At the LDA level, In3Al3Sb2As4 (P3m1, no. 156) ((11-20) plane strained biaxially by -2%) (remark: doubtful: the gap is so narrow that the bands may be crossed or inverted) shows a computed minimum direct band gap of 0.049 eV.
According to HSE06, TlGeP (P3m1) has an elastic stiffness constant C33 of 133.8 GPa, an elastic stiffness constant C44 of 32.25 GPa, a VRH Poisson's ratio of 0.246, an isotropic aggregate V_P of 4.039 km/s, an aggregate shear-wave velocity V_S of 2.346 km/s and a θ_D from elastic constants of 262.0 K.